{"compound": "intermetallic Ca₅Pd₂", "space_group": "C2/c", "system": "(0 0 1) slab, 11.3 Å thick layer", "method": "DFT-PBEsol", "theoretical band gap [eV]": 0.0}
{"compound": "intermetallic YSc₂Al₆", "space_group": "P6/mmm", "method": "HSE12s", "theoretical band gap [eV]": 0.0}
{"compound": "La2PtAl6Si4", "space_group": "R-3m", "system": "(10-11) surface, 7.2 Å film", "method": "DFT-HSE06", "theoretical band gap [eV]": 0.0}
{"compound": "intermetallic RhPt", "system": "thin (101̄1)-oriented layer, ~9 Å thick ({533} of the parent cubic lattice), outermost Pt replaced by Ni", "method": "DFT-r2SCAN", "theoretical band gap [eV]": 0.0}